Computed values

Compound  Symmetry  Method  Remark  Energy of mixing from CsSnFBr2 and CsGeFBr2 in the P21/m structure [meV/atom]
Cs2SnGeF2Br4  Pm  DFT-PBEsol  doubtful: the cell and its end members may not have kept one structure  1.631